DFT results

NiPt7 (#225), +1% biaxial strain parallel to (001) by GGA-PBEsol → frequency of the lowest Γ-point optical mode (negative values denote imaginary frequencies) 79.24 cm^-1
SrLi4Sb2 (#166) by PET-MAD-S 1.6 (machine-learned potential) → frequency of the lowest Γ-point optical mode (negative values denote imaginary frequencies) 64.72 cm^-1
W4TiSc (#216) by GGA-PBEsol → frequency of the lowest Γ-point optical mode (negative values denote imaginary frequencies) 122.8 cm^-1
GaPtCa2O6 (#148), P = 8 GPa by GGA-PBEsol → frequency of the lowest Γ-point optical mode (negative values denote imaginary frequencies) 66.19 cm^-1
sodium hexafluorostannate (Na2SnF6) (#162) by PET-MAD-S 1.6 (machine-learned potential) → frequency of the lowest Γ-point optical mode (negative values denote imaginary frequencies) 57.90 cm^-1
Bi3HfHgLa (#11) by GGA-PBEsol → frequency of the lowest Γ-point optical mode (negative values denote imaginary frequencies) 33.46 cm^-1
ordered Mg0.4Zn0.6Se0.8Te0.2 (#160) by r²SCAN → frequency of the lowest Γ-point optical mode (negative values denote imaginary frequencies) 29.21 cm^-1, lattice thermal conductivity at 300 K, averaged over x, y and z 7.784 W/mK, 300 K lattice thermal conductivity (LTC) transverse to the c axis 9.161 W/mK, average lattice thermal conductivity of the isotopically pure crystal at 300 K 8.167 W/mK
Mo3Nb (#131) by PET-MAD-S 1.6 (machine-learned potential) → frequency of the lowest Γ-point optical mode (negative values denote imaginary frequencies) 127.1 cm^-1
MoTaHf2S4Se4 (#12) by r2SCAN+D3(BJ) (remark: not the ground state) → frequency of the lowest Γ-point optical mode (negative values denote imaginary frequencies) -68.41 cm^-1
hexagonal InGaO3 (P63/mmc), -0.8% biaxial strain in the (11-20) plane by GGA-PBEsol → frequency of the lowest Γ-point optical mode (negative values denote imaginary frequencies) 83.50 cm^-1, lattice thermal conductivity at 300 K, averaged over x, y and z 22.29 W/mK, 300 K lattice thermal conductivity (LTC) transverse to the c axis 22.80 W/mK, κ_ph ∥ c at 300 K 21.29 W/mK, average lattice thermal conductivity of the isotopically pure crystal at 300 K 22.39 W/mK
NaHf2N3 (P-3m1), -0.5% biaxial strain in the (0001) plane by vdW-DF3-opt2 → frequency of the lowest Γ-point optical mode (negative values denote imaginary frequencies) 70.01 cm^-1
ZnCa4O5 (#79), +1.8% shear deformation between [001] and [110] by GGA-PBEsol → frequency of the lowest Γ-point optical mode (negative values denote imaginary frequencies) 101.4 cm^-1